DFT results

Within DFT (PBE), a sheet of In2Ga2SSe3 (remark: doubtful) is found to have an electron affinity of 4.15 eV.
Within DFT (PBEsol), Cd2SeTe (R3m) is found to have a volume of 30.9 Å³ per atom.